Simulation summary

Q: What does MACE-MPA-0+D3(BJ) (machine-learned potential) give for perovskite YGaO3 (Pnma)?
A: The lowest Γ-point phonon frequency excluding acoustic modes (imaginary reported as negative) is 107.9 cm^-1.

Task: estimate the PET-OMat-S (machine-learned potential) result for CaY2Pt3 (P4/mmm).
Answer: lowest Γ-point phonon frequency excluding acoustic modes (imaginary reported as negative) 45.12 cm^-1